DFT results

- MoGa in P213, cubic: WC electronic DOS in a window of about ±0.2 eV centered on the Fermi energy 0.722 states/eV per atom
- ordered Sn0.1Si0.4Ge0.5 in I-4m2, tetragonal, -1.2% biaxial strain parallel to (001): DFT-PBE out-of-plane strain normal to (001) 0.866 %
- TiSi4C5 in I-4m2, tetragonal: GFN1-xTB (tight binding) hole effective mass (harmonic mean over directions) 1.096 m_0
- T2-MgAl2C2 in P-3m1: GW (G₀W₀@PBEsol) theoretical smallest direct gap 3.757 eV
- Cu2NiAg in R3m, rhombohedral: vdW-DF-C09 (remark: doubtful: it includes the strain energy of another functional's geometry) formation energy per atom 0.16 eV per atom
- V3Mo2N5 in R-3m, rhombohedral, in the Ti3Mo2N5 lattice: DFT-PBEsol magnetization M 0.10 μB per atom
- Mo2Re in Fmmm, orthorhombic, -1% biaxial strain parallel to (001): DFT-PBE electronic DOS in a window of about ±0.2 eV centered on the Fermi energy 0.858 states/eV per atom, mean Fermi velocity ⟨v_F⟩ 6.755 10⁵ m/s
- ScYN2 in C2/m, monoclinic: DFT-PBE (remark: doubtful: the gap is so narrow that the bands may be crossed or inverted) theoretical E_gap 0.08 eV